{"compound": "hexagonal ScIn2GaO6", "space_group": "No. 187", "method": "HSE06 hybrid DFT", "theoretical direct gap Eg,dir [eV]": 3.385}